When La2AgInSe5 in Cmc21 is calculated with r2SCAN+rVV10, the Ag 4d electron count per atom (filled states) is 9.8, the occupied Ag 4d band center relative to the valence band maximum is -3.40 eV, the La 5d electron count per atom (filled states) is 1.8, the La 4f electron count per atom (filled states) is 0.2, the occupied La 4f band center relative to the valence band maximum is -1.45 eV and the In 5s electron count per atom (filled states) is 1.0. When cubic MgAuGe in F4̄3m, No. 216 is calculated with r2SCAN meta-GGA, the electronic density of states at the Fermi level N(E_F) is 0.34 per eV per atom.